With DFT-LDA, we obtain for a (110) film of CuGaAl (about 8 Å thick, with In for the outermost Al) a work function Φ of 4.75 eV.

With DFT-LDA, we obtain for a (111) film of Ti (about 14 Å thick) a work function Φ of 4.65 eV.

With r2SCAN meta-GGA, we obtain for a (11-20) slab of Ca2N (thickness of about 9 Å, with substitution of the outermost Ca by Ba) a work function Φ of 2.01 eV.

With DFT-LDA, we obtain for a (110) slab of NbAs2 (space group C2/m) (d_slab = 9.3 Å) a work function Φ of 5.13 eV.

Calculations on the (100) surface of Ca2Au2Pb (space group P4/mbm) (7.8 Å film) with PBE+D3(BJ) yield a work function Φ of 3.20 eV.

With PBE+rVV10L, we obtain for a (001) slab of fcc Ir (d_slab = 9.6 Å) a work function Φ of 5.68 eV. Measurements on it find a work function of 5.67 eV (fcc, single crystal, (001) face).

With RPBE, we obtain for a (100) slab of Au3Bi (space group Pmmn) (d_slab = 7.0 Å) a work function Φ of 4.40 eV.

Calculations on a (001) slab of orthorhombic Ti3Sn (d_slab = 7.1 Å) with DFT (PBE) yield a work function Φ of 4.20 eV.

Calculations on a (100) slab of Ti2Mo3 (~13 Å thick ({211} of the parent cubic lattice), outermost Ti replaced by Ta) with RPBE yield a work function Φ of 3.66 eV.

With DFT (PBEsol), we obtain for a (001) slab of CdIn2 (~8 Å thick ({111} of the parent cubic lattice), outermost In replaced by Al) a work function Φ of 4.33 eV.

Calculations on a freestanding sheet of NaTiWO4 (space group P3m1) (1-layer-thick film) with optB86b-vdW (remark: doubtful) yield a work function Φ of 6.80 eV.

With r2SCAN meta-GGA, we obtain for a (11-20) slab of rhombohedral Bi (d_slab = 11.5 Å) a work function Φ of 4.32 eV. Measurements on Bi (R-3m) find a work function of 4.22 eV (photoelectric).

With DFT (PBEsol), we obtain for a (001) slab of Fe2Co3 (space group C2/m) (d_slab = 4.0 Å) a work function Φ of 4.41 eV.

Calculations on a (010) slab of WMo2 (space group Cmmm) (d_slab = 20.0 Å) with DFT (PBEsol) yield a work function Φ of 4.76 eV.

With revPBE, we obtain for a (10-10) slab of TaW2 (space group P-3m1) (d_slab = 15.8 Å) a work function Φ of 4.07 eV.

Calculations on a (100) slab of Mg2SnSiN4 (space group I-4) (d_slab = 7.1 Å) with DFT-LDA yield a work function Φ of 5.74 eV.

Calculations on a (001) slab of C11b NbSi2 (d_slab = 12.3 Å) with DFT (PBE) yield a work function Φ of 4.18 eV. As measured, NbSi2 (P6222) has a work function of 4.19 eV (298 K).

With AM05, we obtain for the (001) surface of WMo (space group P21/m) (10.4 Å film) a work function Φ of 3.65 eV.

Calculations on a (101) slab of C16 Zr2Ni (d_slab = 8.0 Å) with DFT (PBEsol) yield a work function Φ of 3.59 eV.

Calculations on a (10-10) slab of TaN (space group P63/mmc) (d_slab = 10.0 Å) with DFT (PBEsol) yield a work function Φ of 4.38 eV. When TaN (phase not stated) is measured, the work function is 4.3 eV (film, approximate, gate metal).

Calculations on a (100) slab of MoGaAs (space group I4mm) (d_slab = 4.9 Å) with RPBE yield a work function Φ of 4.45 eV.

With WC, we obtain for the (010) surface of GaAlSb2 (space group Cm) (8.4 Å film) a work function Φ of 4.44 eV.

With DFT (PBEsol), we obtain for a (010) film of TiSi (about 8 Å thick, with Ta for the outermost Ti) a work function Φ of 4.01 eV.

Calculations on Bi_{Nb} in a sheet of NbSe2 (8.33% Bi doping) with DFT (PBE) yield a work function Φ of 5.58 eV.